Computed values

Task: estimate the r2SCAN+rVV10 result for C8H14Cl2N2O2Pd (P-1).
Answer: conduction-band effective mass 18.00 m_e

Task: estimate the DFT (r2SCAN) result for BaInGe (P63/mmc) (remark: metallic, and in good metals electrons carry most of the heat).
Answer: bulk-to-shear modulus ratio 1.44, longitudinal acoustic velocity 3.66 km/s, speed of sound (transverse waves) 2.20 km/s, Debye sound velocity vD 2.43 km/s, Debye temperature θD 229 K and minimum lattice contribution to the thermal conductivity 0.45 W/(m·K)

Q: What does DFT (r2SCAN) give for MoMnIrGe (F-43m)?
A: The size of the spin moment per molybdenum atom with spin-orbit interaction included is 0.96 μ_B, the size of the spin moment per manganese atom with spin-orbit interaction included is 3.20 μ_B and the total spin magnetic moment with spin-orbit coupling is 2.08 μB per formula unit.

Q: What does hybrid DFT (HSE06) give for KFeB4O6F3 (P21/c)?
A: The calculated band gap is 4.27 eV.

Q: What does r2SCAN+rVV10 give for Tl2CaBr8 (C2/m)?
A: The energy offset between the first and second valence bands is 0.01 eV.

Task: estimate the r2SCAN+U+rVV10 result for Al2CrCl8 (Pca21).
Answer: volume magnetization μ0M 0.17 T

Q: What does r2SCAN+rVV10 give for Rb7O2BrCl2 (Imm2)?
A: The Br quadrupolar coupling constant CQ (absolute value) is 8.74 MHz, the highest pure quadrupole resonance frequency of bromine is 4.61 MHz, the Vzz(Cl) is -0.31 ×10²¹ V/m², the EFG asymmetry parameter η at the Cl site is 0.51, the Cl quadrupolar coupling constant CQ (absolute value) is 0.613 MHz and the highest pure quadrupole resonance frequency of chlorine is 0.320 MHz.

Q: What does DFT (r2SCAN) give for Y2RhGe2 (P4/mbm)?
A: The Re εr at 633 nm wavelength is 9.1 and the ε2 at 633 nm is 15.

Q: What does DFT (r2SCAN) give for Mo2FeGaN (P4/mmm)?
A: The ⟨q_Bader⟩(Mo) is 0.67 e, the ⟨q_Bader⟩(Fe) is 0.42 e, the ⟨q_Bader⟩(Ga) is -0.19 e and the ⟨q_Bader⟩(N) is -1.58 e.

Task: estimate the r2SCAN+rVV10 result for KRaTaS4 (P21/m).
Answer: 3p orbital population per K atom (occupied states) 6.0, barycentre of the filled part of the K 3p band referenced to the valence band edge Ev -12.68 eV, 5d orbital population per Ta atom (occupied states) 3.7, 3p orbital population per S atom (occupied states) 4.8 and barycentre of the filled part of the S 3p band referenced to the valence band edge Ev -1.51 eV

Q: What does r2SCAN+U give for MgV3(P2O7)2 (P21/c)?
A: The ΔHf is -2.52 eV atom⁻¹.

Q: What does DFT (r2SCAN) give for YMg2Pt4Al (R-3m)?
A: The reflectance at a wavelength of 450 nm is 56 %, the reflectance at a wavelength of 550 nm is 64 %, the reflectance at a wavelength of 633 nm is 72 % and the reflectance at a wavelength of 650 nm is 72 %.